Calculated properties

hydroxylated (101) face of α-cristobalite SiO<sub>2</sub> with 4.9 OH nm⁻² present as single silanols, band of the antisymmetric C-H stretch of CH3 bonded to N (the lower in wavenumber of 2 such; 6 modes per cell) at the reacting site after the step O-Mo(NMe2)3* → O-MoH(NMe2)2* + MeN=CH2 (earlier: Mo(NMe2)4 binds at O-H and loses NMe2 as HNMe2), 1.6 nm² supercell / r2SCAN+rVV10 (remark: not checked against measurements; the product may have lower forms) / IR intensity per cell with the field normal to the surface 33 km/mol